Calculated properties

r2SCAN+U predicts that α-manganese sulfate (remark: without scattering by spins) has a κL along a at 300 K (BTE, r2SCAN+U) of 4.98 W/(m·K), a r2SCAN+U phonon thermal conductivity in the b direction at 300 K from the Boltzmann transport equation of 3.13 W/(m·K), a r²SCAN+U Boltzmann transport lattice thermal conductivity κ_lat along [001] at 300 K of 3.62 W/(m·K), a largest eigenvalue of κ_lat (r2SCAN+U, phonon BTE, T = 300 K) of 4.98 W/(m·K) and a r2SCAN+U BTE mean phonon thermal conductivity at 300 K neglecting phonon-isotope scattering of 3.92 W/(m·K). HSE06 hybrid DFT predicts that tetragonal Cu2MgSiSe4 (I-42m) has a magnetic moment of 0.00 μB/atom.